Simulation summary

Al$_{2}$ZnAg [R$\bar{3}$m], (10$\bar{1}$1) surface plane, terminated by a half layer of Zn over Al by r2SCAN meta-GGA -> isotropic part of the surface stress tensor (positive for tension) 1.4 N/m
K$_{3}$As [P6$_{3}$/mmc], (10$\bar{1}$0) surface plane, terminated by a half layer of K over K$_{2}$As, from the bulk band edges by HSE06 hybrid DFT -> electron affinity 1.57 eV
TaPt3 [Pmmn], neutral Ta vacancy, Ta-rich by r2SCAN meta-GGA -> E$_{form}$ 3.99 eV
tetragonal intermetallic NdFe₄Al₈ [No. 139], (100) slab, outermost layer NdAl₄, subsurface Al by r2SCAN meta-GGA -> work function φ 4.03 eV
Pb$_{2}$CsF$_{5}$ [I4/mmm] by r2SCAN+rVV10 -> layer exfoliation energy 25.5 meV Å⁻², E$_{exfoliation}$ 70 meV per atom, IE (monolayer) 5.49 eV
AuMg$_{3}$ [P$\bar{3}$c1], (10$\bar{1}$1) surface plane, terminated by a half layer of MgAu over Mg by r2SCAN meta-GGA -> isotropic part of the surface stress tensor (positive for tension) 0.4 N/m
HfSe3 [Cmcm], (110) surface, ending in Se over Se and Hf, from the bulk band edges by HSE06 hybrid DFT -> electron affinity 4.51 eV
MnSeO$_{4}$·5H$_{2}$O [P$\bar{1}$], (100) surface plane, terminated by O over H and SeO$_{2}$H$_{2}$, from the bulk band edges by HSE06 hybrid DFT -> electron affinity 3.36 eV